DFT results

Q: What does DFT (r2SCAN) give for Mo6AlGe (space group P-4m2)?
A: The shear modulus μ is 132 GPa and the Young's modulus E is 335 GPa.

Task: estimate the DFT (r2SCAN) result for orthorhombic GdNi2Ga (space group Pnma).
Answer: shear modulus μ 36 GPa and Young's modulus E 97 GPa

Q: What does DFT (r2SCAN) give for tetragonal NiRh2InB (space group P4/mmm)?
A: The shear modulus μ is 89 GPa and the Young's modulus E is 234 GPa.

Q: What does DFT (r2SCAN) give for Ho2V2O7 (space group Fd-3m)?
A: The shear modulus μ is 99 GPa and the Young's modulus E is 258 GPa.